Computed values

Calculations on polar orthorhombic (Pca21) HfO2 with Y on 6.25% of the cation sites and compensating vacancies on 1.56% of the O sites ((111) film at +1% biaxial strain, one quasi-random Hf30Y2O63 cell, uniform polarization reversal with oxygen crossing the cation planes, through Pbcm) with HSE06 on r2SCAN+rVV10 geometries (remark: not checked against measurements) yield a switching barrier of 196.5 meV per formula unit.

Calculations on the W(110) slab with a single Zr-for-W substitution at 2.2 Å depth with rev-vdW-DF2 yield a height of Zr above the clean surface's top atoms of -2.16 Å, a displacement of Zr from the lattice site of 0.01 Å, a distance from Zr to the nearest W of 2.76 Å, a Bader charge of Zr of 1.10 e and a largest displacement of a host atom of 0.09 Å.